Computed values

TlGd7Mo12O48 (space group No. 8) was studied in DFT (r2SCAN) (remark: the magnetic order is undecided), where its magnetization M equals 0.1 μB/atom.
Ag2HgSiTe4 (space group I-4) was studied in r²SCAN+rVV10, where its magnetization M equals 0.0 μB/atom.
Within DFT (r2SCAN), Zr8In4CN3 (space group No. 164) is found to have a magnetization M of 0.0 μB/atom.
Ca3Pd2AsP2 (space group No. 63) was studied in DFT (r2SCAN), where its magnetization M equals 0.0 μB/atom.
Mn31NbN32 (space group No. 139) was studied in DFT (r2SCAN), where its magnetization M equals 0.1 μB/atom.
Within DFT (r2SCAN), Ti2Zn2Al (space group No. 83) is found to have a magnetization M of 0.0 μB/atom.
PaVO5 (space group No. 57) was studied in DFT (r2SCAN), where its magnetization M equals 0.0 μB/atom.
1T-SnSe2 (space group No. 164) was studied in r²SCAN+rVV10, where its magnetization M equals 0.0 μB/atom.
Within DFT (r2SCAN), Ba24Sn7RuO40 (space group C2) (remark: the magnetic order is undecided) is found to have a magnetization M of 0.0 μB/atom.
Within DFT (r2SCAN), Cu8PdB8C31N32 (space group No. 1) (remark: the magnetic order is undecided) is found to have a magnetization M of 0.0 μB/atom.
KPr2Te3 (space group No. 164) was studied in r²SCAN+rVV10 (remark: 4f moments left out), where its magnetization M equals 0.0 μB/atom.
TaFeB3 (space group No. 63) was studied in DFT (r2SCAN), where its magnetization M equals 0.0 μB/atom.
Fe7Ti5O18 (space group No. 1) was studied in DFT (r2SCAN) (remark: the magnetic order is undecided), where its magnetization M equals 0.7 μB/atom.
Within r²SCAN+U, Ti2VO5 (space group No. 63) is found to have a magnetization M of 0.4 μB/atom.
Within r²SCAN+rVV10, BaTe2 (space group No. 140) is found to have a magnetization M of 0.0 μB/atom.
Within r²SCAN+rVV10, AlZr3N4 (space group No. 221) is found to have a magnetization M of 0.0 μB/atom.
Within DFT (r2SCAN), FeBeB (space group No. 62) is found to have a magnetization M of 0.0 μB/atom.
Within DFT (r2SCAN), LiTi16C8As7 (space group No. 187) (remark: the magnetic order is undecided) is found to have a magnetization M of 0.0 μB/atom.
Rb2Ca2Si3O9 (space group No. 7) was studied in r²SCAN+rVV10, where its magnetization M equals 0.0 μB/atom.
Within r²SCAN+rVV10, Hf4Ni15Al (space group No. 123) (remark: the magnetic order is undecided) is found to have a magnetization M of 0.0 μB/atom.
Within r²SCAN+U, CeMoF6 (space group No. 149) is found to have a magnetization M of 0.0 μB/atom.
Within DFT (r2SCAN), LaPd2Al3 (space group No. 191) is found to have a magnetization M of 0.0 μB/atom.
AgSbS (space group No. 62) was studied in hybrid DFT (HSE06), where its magnetization M equals 0.0 μB/atom.
RuB4 (space group Pmmn) was studied in r²SCAN+rVV10, where its magnetization M equals 0.0 μB/atom.